Simulation summary

gaseous Fe(C6H6NO2)3 (C6H6NO2 has SMILES CC(=O)C(C#N)=C(C)[O-]), from the crystal with space group P21/c, 8 formula units per primitive cell / r2SCAN on an unrelaxed geometry taken from a crystal / relative energy of the S = 1/2 state with respect to the S = 5/2 state 81 kJ/mol / relative energy of the S = 3/2 state with respect to the S = 5/2 state 85 kJ/mol